Calculations on a Zn atom (bonded to 5 O; 2.96 Å from the defect) at interstitial H (charge +1; as a hydroxyl; nearest metals Zn at 2.3 Å, In at 2.5 Å, In at 2.6 Å, Ga at 2.8 Å and Zn at 3.0 Å) in am-InGaZnO$_4$ with HSE06 on r²SCAN geometries (remark: such values missed their lab check; a learned potential made the glass) yield a QCC C_Q for Zn-67 of -23.8 MHz.